DFT results

Task: estimate the DFT (r2SCAN) result for monoclinic In<sub>5</sub>Bi in C2/m.
Answer: electrons per atom (filled shells, In 5s) 1.3, band centre from the Fermi level (filled shells, In 5s) -4.83 eV, electrons per atom (filled shells, In 5p) 1.7, band centre from the Fermi level (filled shells, In 5p) -3.27 eV, electrons per atom (filled shells, Bi 6s) 1.7 and band centre from the Fermi level (filled shells, Bi 6s) -10.75 eV

Task: estimate the r²SCAN+rVV10 result for monoclinic Ag<sub>3</sub>ReI<sub>2</sub>Br<sub>6</sub> in C2/m.
Answer: states at Fermi level with spin-orbit coupling 0.39 per eV per atom

Q: What does r²SCAN+U+rVV10 give for PbMgMnBr6 in P-31c?
A: The field gradient Vzz (Mn) is 0.159 ×10²¹ V/m², the field gradient's asymmetry (Mn) is 0.00, the quadrupole coupling size (Mn) is 1.27 MHz, the highest NQR line (Mn) is 0.381 MHz, the field gradient Vzz (Br) is -17.4 ×10²¹ V/m² and the field gradient's asymmetry (Br) is 0.59.

Task: estimate the r²SCAN+rVV10 result for CaLa2BiN in P4/mmm.
Answer: permittivity at 633 nm (ε1) 0.88 and permittivity at 633 nm (ε2) 2.4

Task: estimate the hybrid DFT (HSE06) result for tetragonal La<sub>2</sub>Au<sub>4</sub>ZnGe<sub>3</sub> in P-4m2.
Answer: calculated band gap 0.0 eV

Q: What does DFT (r2SCAN) give for tetragonal CaPd<sub>2</sub>GeSi in P4/nmm?
A: The states at the Fermi level per eV per atom of its element (Ca 3d) is 0.36, the states at the Fermi level per eV per atom of its element (Pd 4d) is 0.28, the states at the Fermi level per eV per atom of its element (Ge 4s) is 0.078, the states at the Fermi level per eV per atom of its element (Ge 4p) is 0.43 and the states at the Fermi level per eV per atom of its element (Si 3p) is 0.58.

Task: estimate the r²SCAN+rVV10 result for monoclinic Na<sub>2</sub>CaNpCl<sub>8</sub> in P2/m.
Answer: effective density of valence states at 300 K 5.4e+20 per cm³, distance to the next valence band of its spin 0.00 eV and distance to the valence top of the other spin 0.15 eV

Q: What does r²SCAN+rVV10 give for orthorhombic Ba<sub>2</sub>ZnSe<sub>3</sub> in Pnma?
A: The elastic constant (C11) is 60.6 GPa, the elastic constant (C12) is 31.6 GPa, the elastic constant (C13) is 29.0 GPa, the elastic constant (C22) is 75.8 GPa, the elastic constant (C23) is 23.5 GPa and the elastic constant (C33) is 77.3 GPa.

Task: estimate the r²SCAN+rVV10 result for monoclinic Ca<sub>2</sub>In<sub>2</sub>Bi<sub>3</sub> in C2/m.
Answer: nearest neighbours (In–Bi) 3.02 Å and nearest neighbours (Ca–Bi) 3.20 Å

Task: estimate the r²SCAN+rVV10 result for Li3VSe2S2 in Cmm2.
Answer: electrons per atom (filled shells, V 3d) 3.8, band centre from the valence band top (filled shells, V 3d) -2.06 eV, electrons per atom (filled shells, Se 4p) 4.7, band centre from the valence band top (filled shells, Se 4p) -1.33 eV, electrons per atom (filled shells, S 3p) 4.8 and band centre from the valence band top (filled shells, S 3p) -1.87 eV

Q: What does DFT (r2SCAN) give for Ni6SnS2 in I4mm?
A: The volume is 13 Å³/atom.

Task: estimate the DFT (r2SCAN) result for Y3NS2 in Immm.
Answer: field gradient Vzz (N) 2.39 ×10²¹ V/m², field gradient's asymmetry (N) 0.09, quadrupole coupling size (N) 1.18 MHz, highest NQR line (N) 0.912 MHz, field gradient Vzz (S) 1.29 ×10²¹ V/m² and field gradient's asymmetry (S) 0.28

Q: What does DFT (r2SCAN) give for trigonal TiV<sub>3</sub>Ga<sub>2</sub>C<sub>2</sub> in P3m1?
A: The mean interband ε2 from 800 to 2500 nm is 29.

Q: What does DFT (r2SCAN) give for hexagonal Zn<sub>2</sub>Ti<sub>3</sub>O<sub>8</sub> in P6<sub>3</sub>mc?
A: The distance to the next valence band is 0.00 eV.

Q: What does DFT (r2SCAN) give for triclinic Mn<sub>4</sub>Ga<sub>11</sub> in P-1?
A: The elastic constant (C24) is 4.8 GPa, the elastic constant (C25) is 4.6 GPa, the elastic constant (C26) is 0.8 GPa, the elastic constant (C34) is 8.2 GPa, the elastic constant (C35) is 8.4 GPa and the elastic constant (C36) is 0.3 GPa.

Task: estimate the r²SCAN+rVV10 shifted to the HSE06 gap result for monoclinic ordered BaTe<sub>0.75</sub>S<sub>0.25</sub> in P2/c.
Answer: refractive index at long wavelengths 2.29, electronic permittivity 5.25, refractive index at 589 nm 2.48, birefringence at long wavelengths 0.004, birefringence at 589 nm 0.003 and onset of direct absorption at 1 per μm 2.67 eV

Q: What does r²SCAN + SOC give for TlBr2 in I41/a?
A: The valence spin splitting is 0.00 meV, the valence spin splitting coefficient α is 0.00 eV Å, the conduction spin splitting is 0.00 meV and the conduction spin splitting coefficient α is 0.00 eV Å.

Q: What does DFT (r2SCAN) give for trigonal CsRh(SeO<sub>4</sub>)<sub>2</sub> in P-3?
A: The volume is 16 Å³/atom.

Task: estimate the DFT (r2SCAN) result for tetragonal CaHfTiPt<sub>2</sub> in I-4m2.
Answer: volume 21 Å³/atom

Task: estimate the DFT (r2SCAN) result for monoclinic Ba<sub>3</sub>RhIn in Pm.
Answer: resistivity times mean free path along worst axis 65.5 ×10⁻¹⁶ Ω m² and spin polarisation of current 11 %

Task: estimate the r²SCAN+U shifted to the HSE06 gap result for triclinic Co<sub>2</sub>F<sub>5</sub> in P-1.
Answer: calculated onset above band gap 1.11 eV, onset of direct absorption at 10 per μm 3.26 eV, direct absorption at 589 nm 0.00 per μm and efficiency of an ideal solar cell 0.5 μm thick by direct absorption 2.5 %

Task: estimate the r²SCAN+rVV10 result for Y2MoTe3O12 in Pnma.
Answer: shear modulus 43.4 GPa, Young's modulus 107 GPa, Poisson ratio 0.23, density 5.64 g/cm³, hydrostatic bulk modulus 58.9 GPa and universal anisotropy index 0.89

Task: estimate the r²SCAN+U result for tetragonal CrAsO<sub>4</sub> in I4<sub>1</sub>md.
Answer: electron mass (in the ab plane) 0.46 m_e and electron mass (along c) 0.52 m_e

Task: estimate the r²SCAN+rVV10 result for triclinic C<sub>14</sub>H<sub>14</sub>N<sub>2</sub> in P-1.
Answer: volume 9 Å³/atom

Q: What does DFT (r2SCAN) give for hexagonal Hf<sub>3</sub>Ni<sub>2</sub>AuZn<sub>3</sub> in P-62m?
A: The interband ε2 (0.5 eV) is 64, the interband ε2 (0.75 eV) is 39, the interband ε2 (1 eV) is 21, the interband ε2 (1.25 eV) is 16, the interband ε2 (1.5 eV) is 19 and the interband ε2 (2 eV) is 28.

Q: What does DFT (r2SCAN) give for monoclinic V<sub>3</sub>PtN in C2/m?
A: The net magnetic moment is 0.0 μB/atom.

Task: estimate the DFT (r2SCAN) result for monoclinic Pd<sub>5</sub>Ag<sub>7</sub> in C2/m.
Answer: permittivity at 633 nm (ε1) -6.2 and permittivity at 633 nm (ε2) 15

Task: estimate the DFT (r2SCAN) result for orthorhombic Pd<sub>7</sub>Al<sub>2</sub>Si<sub>2</sub> in Imm2.
Answer: mean Bader charge (Pd) -0.77 e, mean Bader charge (Al) 1.87 e and mean Bader charge (Si) 0.83 e

Q: What does DFT (r2SCAN) give for hexagonal SmMgPt in P-62m?
A: The states at the Fermi level is 0.81 per eV per atom.

Task: estimate the DFT (r2SCAN) result for tetragonal V<sub>5</sub>MnRu<sub>2</sub> in I4/mmm.
Answer: absorption of a small sphere in water (400 to 700 nm) 7.6 μm²/μm³ and absorption of a small sphere in water (700 to 1350 nm) 3.1 μm²/μm³

Q: What does hybrid DFT (HSE06) give for orthorhombic LiGd<sub>4</sub>AuO<sub>8</sub> in Cmmm?
A: The calculated band gap is 3.6 eV.

Task: estimate the DFT (r2SCAN) result for orthorhombic La<sub>6</sub>IrGa<sub>2</sub> in Amm2.
Answer: resistivity times mean free path along worst axis 37.9 ×10⁻¹⁶ Ω m²